According to PBEsol ΔSCF on r2SCAN geometries, C on O's site next to Y on Hf's site in HfZrO4 (space group Pc) (polar orthorhombic phase, Hf and Zr in alternate (001) planes, charge -1, on the O site with 2 Hf at 2.12 to 2.24 Å and 2 Zr at 2.15 to 2.26 Å, atom: Hf with 6 O at 2.04 to 2.22 Å and 1 C at 2.12 Å, 2.1 Å from the defect) (remark: such values missed their lab check, which had only other elements; the frozen core may make Hf's shifts 10 to 20% too large) has a core-level Hf 4f binding-energy shift (relative to the perfect crystal) of -0.92 eV.
According to r2SCAN ΔSCF, a Hf atom (bonded to 6 O at 2.00 to 2.34 Å and 1 Cl at 2.62 Å; bonded to the added Cl; 2.9 Å into the orthorhombic Hf0.5Zr0.5O2 from the electrode's outer plane that the polarization points towards) at interstitial Cl (1.5 Å into the orthorhombic Hf0.5Zr0.5O2 from the electrode's outer plane that the polarization points towards) in a stack of orthorhombic Hf0.5Zr0.5O2 between TiN(111) electrodes with 5.6 more O per nm² (remark: atoms' shifts narrowly missed their lab check; one small model of the interface; the oxide has a head-to-head domain wall; includes a wider rearrangement of the stack; atoms move off their sites; without the defect, a final state screened by an electron from the metal, up to 1 eV under the poorly screened one; a final state screened by an electron from the metal, up to 1 eV under the poorly screened one; the frozen core made Hf's shifts 21% too large in test molecules) has a core-level Hf 4f binding-energy shift (relative to the same atom without the defect) of -0.06 eV.
At the HSE06 ΔSCF on r2SCAN geometries level, a substitutional S impurity at the O site complexed with a substitutional Zr impurity at the Hf site in monoclinic HfO₂ (space group P2₁/c) (charge 0, on the O site with 3 Hf at 2.04 to 2.14 Å, atom: Hf with 6 O at 2.04 to 2.33 Å and 1 S at 2.37 Å, 2.4 Å from the defect) (remark: such values missed their lab check, which had only other elements; the frozen core may make Hf's shifts 10 to 20% too large) shows a core-level Hf 4f binding-energy shift (relative to the perfect crystal) of -0.27 eV.
According to r2SCAN ΔSCF on HSE06 geometries, a Hf atom (bonded to 6 O at 1.98 to 2.44 Å; 2.5 Å from the defect's centre; 1.3 Å into the amorphous HfO2 from the SiO2/HfO2 interface nearest the channel's upper face) at an O vacancy (charge 0; 0.1 Å into the amorphous HfO2 from the SiO2/HfO2 interface nearest the channel's upper face) in a stack of HfO2/SiO2 on Si(001) (remark: atoms' shifts narrowly missed their lab check; one small model of the interface; includes a wider rearrangement of the stack; atoms move off their sites; a final state kept from drawing electrons into an empty level; the frozen core made Hf's shifts 21% too large in test molecules) has a core-level Hf 4f binding-energy shift (relative to the mean line inside the amorphous HfO2 without the defect) of 0.25 eV.
According to PBEsol ΔSCF on HSE06 geometries, a Hf atom (bonded to 8 O at 2.09 to 2.75 Å; 1.8 Å from the defect's centre; 1.2 Å into the amorphous HfO2 from the interface) at an O vacancy (charge +2; 1.9 Å into the amorphous HfO2 from the interface) in a stack of amorphous HfO₂ film on amorphous InGaZnO₄ (remark: atoms' shifts narrowly missed their lab check; one small model of the interface; includes a wider rearrangement of the stack; atoms move off their sites; the defect has rebonded away from its first site; the frozen core made Hf's shifts 21% too large in test molecules) has a core-level Hf 4f binding-energy shift (relative to the same atom without the defect) of 0.59 eV, an initial-state part of the Hf 4f shift (relative to the same atom without the defect) of 0.66 eV and a final-state (screening) part of the Hf 4f shift (relative to the same atom without the defect) of -0.07 eV.